Simulation summary

formula	space group	method	result
NaMgPSO3·9H2O	P21	r²SCAN+rVV10	distance to the next valence band 0.00 eV
strontium iron aluminum oxide Sr₂FeAlO₆	#225	r²SCAN+U	absorption of a small sphere in water (400 to 700 nm) 24 μm²/μm³; absorption of a small sphere in water (700 to 1350 nm) 3.3 μm²/μm³
potassium titanium fluoride K₂TiF₅	#62	r²SCAN+U	field gradient Vzz (Ti) -4.88 ×10²¹ V/m²; field gradient's asymmetry (Ti) 0.95; quadrupole coupling size (Ti) 29.1 MHz; highest NQR line (Ti) 5.63 MHz
sodium mercury zinc bromide Na₂HgZnBr₆	#155	HSE06	theoretical least direct gap 3.66 eV; theoretical band gap with spin-orbit coupling 3.54 eV; theoretical least direct gap with spin-orbit coupling 3.54 eV